r2SCAN meta-GGA run on In-Ga-Zn oxide (amorphous, 1:2:1 metal atomic ratio), O atom (bonded to 1 In and 2 Ga at 1.86 to 2.15 Å), defect-free, quenched sample 4 (remark: such values missed their lab check; a learned potential made the glass) finished: quadrupole coupling C_Q of ¹⁷O = 4.89 MHz, field-gradient asymmetry η = 0.38
HSE06 on r2SCAN geometries run on amorphous ternary oxide containing indium and zinc in a mole ratio of 1 to 2, O atom (bonded to 2 In and 2 Zn; 3.87 Å from the defect) at interstitial H (charge -1; as a hydroxyl; nearest metals Zn at 2.3 Å, Zn at 2.4 Å, Zn at 2.5 Å, In at 2.8 Å and Zn at 3.0 Å) (remark: such values missed their lab check; a learned potential made the glass; metals trap two of the electrons, and in HSE06 such forms are almost never as stable as charge +1) finished: quadrupole coupling C_Q of ¹⁷O = 2.94 MHz